Crystal  Space group  System  Method  Result
MoPZr  P-62m, no. 189  -0.8% biaxial strain in the (0001) plane  PBEsol  Fermi-level density of states 0.465 states/eV per atom; strain energy per atom 2.736 meV atom⁻¹; ⟨σ_∥⟩ (tension positive) -3.346 GPa
TaW  P2/m, no. 10  -  PBE  DOS within ~0.2 eV of E_F 0.775 states/eV per atom
C4Hf3NZr2  Cm, no. 8  -  PBEsol  minimum distance from Zr to its nearest neighbors 2.299 Å; longest center-to-vertex distance in the Zr coordination polyhedron 2.332 Å
1T-titanium diselenide  P-3m1, no. 164  -  optB88-vdW  DOS within ~0.2 eV of E_F 0.258 states/eV per atom; mean Fermi velocity ⟨v_F⟩ 3.248 10⁵ m/s